With r2SCAN meta-GGA, we obtain for NbNiIr in P6₃/mmc, hexagonal a niobium 4d density of states at the Fermi energy per eV per niobium atom of 0.22, a nickel 3d density of states at the Fermi energy per eV per nickel atom of 0.10 and an iridium 5d density of states at the Fermi energy per eV per iridium atom of 0.20.
Calculations on MnGeF₆ in R3̄, rhombohedral with r2SCAN+U shifted to the HSE06 gap yield a static index of refraction (electronic only) of 1.45, a high-frequency dielectric constant of 2.12, an index of refraction n for 589 nm light of 1.46, an optical anisotropy Δn in the long-wavelength limit of 0.003, a refractive-index anisotropy at 589 nm of 0.004 and an Abbe value of 77.